Simulation summary

[PET-OMat-S (machine-learned potential)] GaAgSeTe(11-20) surface [P3m1], film 5.8 angstroms in thickness: surface energy = -0.18 J/m²